DFT results

When the reaction CHO2* + H* → HCOOH at a full inhibitor layer of HCOOH (bound by HCOOH + OH* → CHO2* + H2O; 4.5 per nm²) on amorphous Al2O3 surface bearing 7.2 OH groups per nm² (1.11 nm² periodic slab model) is calculated with transition-state theory on optB88-vdW//r²SCAN+rVV10 (remark: r2SCAN+rVV10 missed its lab check on layers' densities and losses; one patch of a glass that a learned potential made; other bonds change too; the slab has a lower form), the E_a(forward, 250 °C) in the Arrhenius rate law is 0.94 eV, the log10 of the forward rate coefficient in s⁻¹ at 250 °C is 4.4, the log10 k_r (reverse reaction, k_r in s⁻¹) at 250 °C is 12.3, the E_a for desorption of the gaseous product (Arrhenius, 250 °C) is 0.42 eV and the log10 of the desorption rate constant of the gaseous product in s⁻¹ at 250 °C is 12.5.
We ran transition-state theory on rev-vdW-DF2//r²SCAN+rVV10 on the reaction C3H9OSi* + H* → C3H10OSi at a full inhibitor layer of (dimethylamino)trimethylsilane (bound by SiMe3(NMe2) + H* → SiC3H9* + C2H7N; 2.8 per nm²) on amorphous SiO2 surface bearing 4.1 OH groups per nm² (1.45 nm² periodic slab model) (remark: r2SCAN+rVV10 missed its lab check on layers' densities and losses; a lower path may exist; an unconfirmed saddle; one patch of a glass that a learned potential made; the slab has a lower form; with estimated vibrations) and found that its E_a(forward, 250 °C) in the Arrhenius rate law is 1.44 eV, its log10 of the forward rate coefficient in s⁻¹ at 250 °C is -0.4 and its log10 k_r (reverse reaction, k_r in s⁻¹) at 250 °C is 10.9.
When the reaction C6H9* + H* → BuCCH at a full inhibitor layer of 1-hexyne (bound by BuCCH + OH* → C6H9* + H2O; 5.0 per nm²) on amorphous HfO2 with 6.7 OH per nm² (1.19 nm² cell) is calculated with transition-state theory on r²SCAN+rVV10 (remark: this method missed its lab check on layers' densities and losses; one patch of a glass that a learned potential made; the reference surface relaxed to a lower form), the E_a(forward, 250 °C) in the Arrhenius rate law is 0.62 eV, the forward log10 A (A in s⁻¹, 250 °C) is 13.6, the log10 of the forward rate coefficient in s⁻¹ at 250 °C is 7.6 and the log10 k_r (reverse reaction, k_r in s⁻¹) at 250 °C is 6.6.
We ran transition-state theory on rev-vdW-DF2//r²SCAN+rVV10 on the reaction C2F3O* → CF3* + CO* at a full inhibitor layer of CF3COOH (bound by CF3COOH → C2OF3* + O* + ½ H2; 3.4 per nm²) on bare W(110) (1.48 nm² cell) (remark: r2SCAN+rVV10 missed its lab check on layers' densities and losses) and found that its E_a(forward, 250 °C) in the Arrhenius rate law is 1.78 eV, its log10 of the forward rate coefficient in s⁻¹ at 250 °C is -3.9 and its log10 of the gross forward rate per site in s⁻¹ at 250 °C, not corrected for the reverse reaction is -3.9.